First-principles data

rock-salt LaSb in No. 225 / optB86b-vdW / electronic DOS in a window of about ±0.2 eV centered on the Fermi energy: 0.139 states/eV per atom
orthorhombic SrAuSi<sub>2</sub> in No. 63 / PBEsol / electronic DOS in a window of about ±0.2 eV centered on the Fermi energy: 0.365 states/eV per atom
UNi5Al2 in I4/mmm / r²SCAN / electronic DOS in a window of about ±0.2 eV centered on the Fermi energy: 0.604 states/eV per atom / degree of spin polarisation around E<sub>F</sub>: 54.68 % / max. atomic spin moment m<sub>s</sub>: 1.834 μB
Cu4InAl in C2/m / PBEsol / electronic DOS in a window of about ±0.2 eV centered on the Fermi energy: 0.221 states/eV per atom / modulus of rigidity (Hill average): 47.53 GPa / VRH Young's modulus: 127.2 GPa / ν<sub>VRH</sub>: 0.339 / longitudinal wave speed c<sub>L</sub> in a polycrystal: 4.879 km/s / polycrystalline shear wave velocity: 2.410 km/s
monoclinic La<sub>3</sub>B<sub>2</sub>C<sub>2</sub>N<sub>2</sub> in No. 12 / r²SCAN / electronic DOS in a window of about ±0.2 eV centered on the Fermi energy: 0.223 states/eV per atom
monoclinic NbMn<sub>2</sub>Te<sub>6</sub> in No. 12, -0.8% biaxial strain in the (010) plane / r2SCAN+rVV10 / electronic DOS in a window of about ±0.2 eV centered on the Fermi energy: 0.577 states/eV per atom / degree of spin polarisation around E<sub>F</sub>: 5.20 % / max. atomic spin moment m<sub>s</sub>: 3.317 μB
orthorhombic MoCu<sub>2</sub>B<sub>4</sub> in No. 71, +2.25% uniaxial strain along [010], other dimensions held / r²SCAN / electronic DOS in a window of about ±0.2 eV centered on the Fermi energy: 0.553 states/eV per atom / total energy per atom referenced to zero strain: 4.496 meV per atom / longitudinal stress in uniaxial tension (+) or compression (−): 7.221 GPa
orthorhombic Mo<sub>4</sub>Ir<sub>2</sub>PtAg in No. 25 / PBEsol / electronic DOS in a window of about ±0.2 eV centered on the Fermi energy: 0.570 states/eV per atom
tetragonal Zr<sub>5</sub>Rh<sub>4</sub>Co in No. 123, on the lattice of Ti5Rh4Co / WC / electronic DOS in a window of about ±0.2 eV centered on the Fermi energy: 0.849 states/eV per atom
tetragonal NbO<sub>2</sub> in No. 141 / r²SCAN / electronic DOS in a window of about ±0.2 eV centered on the Fermi energy: 0.238 states/eV per atom
monoclinic Ti<sub>2</sub>Ta<sub>2</sub>Nb<sub>2</sub>C<sub>3</sub> in No. 12, +1.5% biaxial strain in the (001) plane, other dimensions held / LAK / electronic DOS in a window of about ±0.2 eV centered on the Fermi energy: 0.441 states/eV per atom
orthorhombic Zn<sub>2</sub>GaMg in No. 51, +1% uniaxial strain along [001] / MS-PBEl / electronic DOS in a window of about ±0.2 eV centered on the Fermi energy: 0.308 states/eV per atom
trigonal V<sub>3</sub>NbAl<sub>2</sub>N<sub>2</sub> in No. 156, +3% biaxial strain in the (11-20) plane, other dimensions held / PBEsol / electronic DOS in a window of about ±0.2 eV centered on the Fermi energy: 0.685 states/eV per atom / total energy per atom referenced to zero strain: 29.48 meV per atom / half-trace of the in-plane stress tensor (compression negative): 12.16 GPa
monoclinic Y<sub>2</sub>Ir<sub>6</sub>Al in No. 12, on the lattice of Y2Pt6Al / LDA / electronic DOS in a window of about ±0.2 eV centered on the Fermi energy: 0.776 states/eV per atom
tetragonal RbHg<sub>4</sub>Bi<sub>3</sub> in No. 123 / WC (remark: doubtful) / electronic DOS in a window of about ±0.2 eV centered on the Fermi energy: 0.455 states/eV per atom
Hf5IrGa2 in I4/mmm / HSE06 / electronic DOS in a window of about ±0.2 eV centered on the Fermi energy: 0.481 states/eV per atom / modulus of rigidity (Hill average): 56.24 GPa / VRH Young's modulus: 147.8 GPa / elastic stiffness constant C<sub>11</sub>: 205.3 GPa / elastic stiffness constant C<sub>12</sub>: 116.4 GPa / elastic stiffness constant C<sub>13</sub>: 103.5 GPa
monoclinic V<sub>2</sub>Cr<sub>2</sub>C<sub>3</sub> in No. 12 / WC / electronic DOS in a window of about ±0.2 eV centered on the Fermi energy: 0.647 states/eV per atom
cubic Pd<sub>3</sub>Hf in No. 221 / optB88-vdW / electronic DOS in a window of about ±0.2 eV centered on the Fermi energy: 0.365 states/eV per atom / average Fermi velocity: 2.456 10⁵ m/s
monoclinic NiAu<sub>5</sub> in No. 12 / N12 / electronic DOS in a window of about ±0.2 eV centered on the Fermi energy: 0.425 states/eV per atom
monoclinic Ag<sub>4</sub>NiIn<sub>3</sub> in No. 10 / OFR2 / electronic DOS in a window of about ±0.2 eV centered on the Fermi energy: 0.339 states/eV per atom
orthorhombic Sn<sub>3</sub>Si<sub>6</sub>C in No. 44, +1% biaxial strain in the (001) plane / r2SCAN+D3(BJ) (remark: doubtful: the k-mesh, or the interpolation on it, may be too coarse) / electronic DOS in a window of about ±0.2 eV centered on the Fermi energy: 0.133 states/eV per atom
UNi5Si3 in P4/mmm / WC / electronic DOS in a window of about ±0.2 eV centered on the Fermi energy: 1.669 states/eV per atom / max. atomic spin moment m<sub>s</sub>: 0.000 μB
TaS<sub>2</sub>, 2D form, +1.2% uniaxial strain in its plane, at right angles to a shortest lattice vector / LDA / electronic DOS in a window of about ±0.2 eV centered on the Fermi energy: 0.811 states/eV per atom
trigonal ordered Si<sub>0.5</sub>Ge<sub>0.125</sub>Sn<sub>0.375</sub> in No. 156 / PBEsol+D3(BJ) / electronic DOS in a window of about ±0.2 eV centered on the Fermi energy: 0.030 states/eV per atom
orthorhombic Cu<sub>2</sub>GeS<sub>3</sub> in No. 44, +3% biaxial strain in the (100) plane / WC / electronic DOS in a window of about ±0.2 eV centered on the Fermi energy: 0.064 states/eV per atom
tetragonal Nb<sub>2</sub>TiMo in No. 123 / r²SCAN / electronic DOS in a window of about ±0.2 eV centered on the Fermi energy: 1.273 states/eV per atom / average Fermi velocity: 3.990 10⁵ m/s
tetragonal Sc<sub>4</sub>SbTe<sub>2</sub>Se in No. 139 / r²SCAN / electronic DOS in a window of about ±0.2 eV centered on the Fermi energy: 0.618 states/eV per atom
IrF4 in Fdd2, +1% biaxial strain in the (100) plane / LDA / electronic DOS in a window of about ±0.2 eV centered on the Fermi energy: 0.748 states/eV per atom / degree of spin polarisation around E<sub>F</sub>: -82.87 % / max. atomic spin moment m<sub>s</sub>: 0.632 μB
tetragonal FeNi<sub>4</sub>Ga<sub>3</sub> in No. 123 / PBEsol / electronic DOS in a window of about ±0.2 eV centered on the Fermi energy: 0.699 states/eV per atom / degree of spin polarisation around E<sub>F</sub>: -33.02 % / max. atomic spin moment m<sub>s</sub>: 2.715 μB
Ru2Te in P63/mmc / HSE06 / electronic DOS in a window of about ±0.2 eV centered on the Fermi energy: 0.767 states/eV per atom / modulus of rigidity (Hill average): 52.93 GPa / VRH Young's modulus: 145.8 GPa / elastic stiffness constant C<sub>11</sub>: 280.5 GPa / elastic stiffness constant C<sub>12</sub>: 199.6 GPa / elastic stiffness constant C<sub>13</sub>: 144.0 GPa
Ru3PtNi2 in Cmmm / SCAN / electronic DOS in a window of about ±0.2 eV centered on the Fermi energy: 1.495 states/eV per atom
ScRhGe in P-62m, -0.8% uniaxial strain along [11-20] / HSE06 / electronic DOS in a window of about ±0.2 eV centered on the Fermi energy: 0.248 states/eV per atom / total energy per atom referenced to zero strain: 0.724 meV per atom / longitudinal stress in uniaxial tension (+) or compression (−): -1.814 GPa